Simulation summary

* ordered Mg0.125Zn0.875Se (space group F-43m), interstitial titanium, ordered phase of the alloy: DD-RSH-CAM nearest-neighbour Ti–Se distance, charge state +3 2.45 angstrom, nearest-neighbour Ti–Se distance, charge state +2 2.73 angstrom, nearest-neighbour Ti–Zn distance, charge state +1 2.70 angstrom